{"formula": "intermediate of the gas-phase ligand exchange Rh(acac)(cod) + Al(CH3)2Cl → Rh(cod)Cl + Al(acac)(CH3)2", "case": "singlet, with both the old and the new bonds; acac: acetylacetonate, cod: 1,5-cyclooctadiene", "xc": "PBE0-D3(BJ)//ωB97X-D3(BJ)", "remark": "not checked against measurements", "H_rel (298 K, separated reactants as zero) [kJ mol⁻¹]": -100.1}
{"formula": "monoclinic ZrO2", "sg": "P21/c", "case": "Si on Zr's site next to Ti on Zr's site, charge -1, spin 1/2, about C1 symmetry, nucleus: O with 1 Ti at 2.01 Å and 2 Zr at 2.08 to 2.12 Å, 2.01 Å from the atom with the most spin", "xc": "HSE", "a_iso(¹⁷O) [MHz]": 4.35, "¹⁷O anisotropic HFCC A_aniso (A∥ = A_iso + 2A_aniso) [MHz]": -2.18, "¹⁷O C_Q [MHz]": -1.16, "quadrupolar asymmetry parameter η_Q": 0.47, "integrated spin magnetization in the atom's Voronoi volume [electrons]": 0.011, "PAW-sphere s spin population of the atom [electrons]": -0.001}
{"formula": "non-crystalline In–Ga–Zn oxide with [In]:[Ga]:[Zn] = 2:1:3", "case": "O atom (bonded to 1 In, 1 Ga and 2 Zn; 2.82 Å from the defect) at interstitial H (charge -1; as H on metal; nearest metals Zn at 1.7 Å, Zn at 1.7 Å, Zn at 2.5 Å, Zn at 2.7 Å and In at 3.0 Å)", "xc": "r²SCAN", "remark": "not checked against measurements; a learned potential made the glass; usually not the lowest form at this charge; includes a lasting rearrangement of the glass; without the cell's charged background, about 0.2 eV higher per unit of positive charge; with the core hole its sign may differ", "initial-state oxygen 1s core-electron binding energy minus its mean value in the film without defects [eV]": 0.19, "initial-state O 1s core-level binding energy shift relative to the same atom in the defect-free structure [eV]": 0.38}
{"formula": "AlRh", "sg": "Pm3̄m", "case": "Zr diffusion by exchange with a vacancy, substitutional on the Rh site, paired with a Rh vacancy, chemical potentials limited by the elemental phases or spontaneous vacancy formation, competing compounds neglected", "xc": "optB86b-vdW on r2SCAN geometries", "remark": "the same calculation in r2SCAN missed its lab check; may not be converged with the cell's size; an upper bound; diffusion in real samples may be far faster", "diffusion activation energy at the equilibrium vacancy concentration under Rh-rich conditions [eV]": 5.01, "diffusion activation energy at the equilibrium vacancy concentration under Al-rich conditions [eV]": 3.27}
{"formula": "AlSb", "sg": "F4̄3m", "case": "antimony recoil atom, 144-atom simulation box at 0 K, one trajectory at recoil energy 14.3 eV, 4 bonded Al neighbours, knock-on along [0.17 -1 0.01] at 48° to the direction towards one of them, Al atom 4.8 Å forward along the recoil axis and 1.8 Å off it", "xc": "r2SCAN molecular dynamics", "PKA displacement magnitude Δr(t = 7.57 fs) [Å]": 0.36, "PKA displacement magnitude Δr(t = 9.98 fs) [Å]": 0.47, "PKA displacement magnitude Δr(t = 14.92 fs) [Å]": 0.69, "PKA displacement magnitude Δr(t = 22.73 fs) [Å]": 1.03, "PKA displacement magnitude Δr(t = 34.12 fs) [Å]": 1.47, "PKA displacement magnitude Δr(t = 53.52 fs) [Å]": 2.13}
{"formula": "isolated Ag(ads) at step B (triangular microfacet) of Rh(111)", "xc": "RPBE", "remark": "the same calculation in r2SCAN+rVV10 missed its lab check on barriers", "hop barrier on the terrace at the top of the step [eV]": 0.071, "energy barrier for hops parallel to the step, at its lower edge [eV]": 0.337, "activation energy for hopping down over the step edge, starting at the upper edge [eV]": 0.366, "ΔE_ES for the hopping mechanism, E_TS(descent) − E_TS(terrace) [eV]": 0.309, "interlayer diffusion barrier by the exchange (push-out) mechanism, from the upper step edge [eV]": 0.917, "Ehrlich–Schwoebel barrier for exchange (step-descent saddle energy minus terrace saddle energy) [eV]": 0.859}
{"formula": "H interstitial in 2:1:2 (In:Ga:Zn) amorphous In-Ga-Zn oxide", "case": "model 5 (161 atoms/cell)", "xc": "HSE06 + transition-state theory with r2SCAN prefactors", "remark": "a learned potential made the glass; the activation energy is too high, to judge by measurements", "log10(D [cm²/s]) (q = +1, T = 100 °C)": -19.7, "log10(D [cm²/s]) (q = +1, T = 200 °C)": -15.9}
{"formula": "amorphous Ga-Zn mixed oxide with a molar Ga-to-Zn ratio of 1:5", "case": "O atom (neighbours Ga at 1.82 Å (which has 3 O), Ga at 1.88 Å (4 O), Zn at 2.05 Å (4 O); 2.54 Å from the defect) at an O vacancy holding one H (charge +1; as H on metal; the missing O was bonded to 1 Ga and 3 Zn; nearest metals Ga at 1.8 Å, Zn at 2.1 Å, Zn at 2.6 Å, Zn at 2.8 Å and Ga at 3.2 Å)", "xc": "HSE06 on r2SCAN geometries", "remark": "such values missed their lab check; a learned potential made the glass", "¹⁷O QCC (C_Q) [MHz]": 5.29, "η_Q": 0.68}
{"formula": "N dangling bond backed by two Si in which S replaces the N, near the interface of Si₂N₂O on Si(001)", "case": "z = 0.4 Å into amorphous Si₂N₂O, with z = 0 at interface 1", "xc": "HISS", "remark": "one site in one model; shallow levels aren't counted; the defect moves or rebonds away from this site", "charge state of lowest formation energy with E_F at the silicon valence band edge [e]": 2, "thermodynamically stable charge state for E_F at the Si CBM [e]": 0.00}
{"formula": "hydroxyl-covered α-Al₂O₃(0001) surface bearing 15.3 bridging OH groups nm⁻²", "case": "reaction O-H* + Mn(iPr-amd)2 → O-Mn(iPr-amd)* + HiPr-amd (first ligand exchange; iPr-amd = N,N'-diisopropylacetamidinato), surface supercell of 1.37 nm²", "xc": "rev-vdW-DF2//r2SCAN+rVV10", "remark": "not checked against measurements; a bond of the adsorbed molecule has already changed", "E_ads before reaction (negative = bound) [eV]": -1.01}
{"formula": "amorphous In-Zn oxide (In:Zn = 2:1)", "case": "O atom (bonded to 2 In and 2 Zn; 3.08 Å from the defect) at an O vacancy (charge 0; the missing O was bonded to 3 In; nearest metals In at 1.6 Å, In at 2.0 Å, In at 2.1 Å, Zn at 3.6 Å and Zn at 3.6 Å)", "xc": "r²SCAN", "remark": "not checked against measurements; a learned potential made the glass; with the core hole its sign may differ", "initial-state oxygen 1s core-electron binding energy minus its mean value in the film without defects [eV]": 0.37, "initial-state O 1s core-level binding energy shift relative to the same atom in the defect-free structure [eV]": -0.02}
{"formula": "non-crystalline In–Ga–Zn oxide with [In]:[Ga]:[Zn] = 1:1:4", "case": "O atom (bonded to 1 In and 3 Zn at 1.93 to 2.18 Å), non-defective cell, melt-quench realization 5", "xc": "HSE06 on r2SCAN geometries", "remark": "such values missed their lab check; a learned potential made the glass", "¹⁷O QCC (C_Q) [MHz]": -4.17}